DFT results

Q: What does ωB97M-V/SMD//B3LYP-D4 with 12 explicit outer waters give for the formation of [MoO(NH2OH)(OH)3] and H2O from [MoO(OH)3(H2O)] and NH2OH in aqueous solution (ligand, in any protonation state: hydroxylamine) (remark: not checked against measurements, and ωB97M-V/SMD's mean absolute error on binding constants is 1.8 log units)?
A: The base-10 logarithm of the equilibrium constant at 25 °C is 3.2 and the standard reaction free energy ΔG° at 25 °C is -18.4 kJ mol⁻¹.

Q: What does r2SCAN-D4/SMD//B3LYP-D4 with no outer waters give for the substitution step from [Ge(OH)5]⁻ to [Ge(H3SiO4)(OH)4]⁻ in water (H4SiO4 consumed, H2O released) (ligand, in any protonation state: silicate) (remark: not checked against measurements, and ωB97M-V/SMD's mean absolute error on binding constants is 8.1 log units)?
A: The base-10 logarithm of the equilibrium constant at 25 °C is 3.0.